Computed values

Q: What does DFT (r2SCAN) give for monoclinic Ti$_{4}$IrZn (C2/m)?
A: The imaginary part of the interband dielectric function at 3 eV is 14 and the imaginary part of the interband dielectric function at 5 eV is 9.8.